Compound; Space group; System; Method; Remark; Isotropic part of the ²⁹Si hyperfine tensor [MHz]; A_dip(²⁹Si) (A∥ = A_iso + 2A_dip) [MHz]
4H-SiC; -; C_i–Si_C, 4H polytype, charge +1, spin 1/2, on the quasi-cubic site of C, about Cs symmetry, nucleus: Si with 4 C at 1.85 to 1.88 Å, 2.76 Å from the atom with the most spin, mean of 2 alike; PBEsol on HSE06 geometries; "this charge is never the stable one; the isotropic part lacks core polarization"; -85.6; -7.93
diamond cubic Si; Fd-3m; S_Si–S_Si, charge +1, spin 1/2, about D3d symmetry, nucleus: Si with 4 Si at 2.35 to 2.36 Å, 4.51 Å from the atom with the most spin, mean of 6 alike; DD-PBE0 on HSE06 geometries; "probably depends on the cell's size; sensitive to the k-mesh; the isotropic part lacks core polarization"; -7.67; -0.06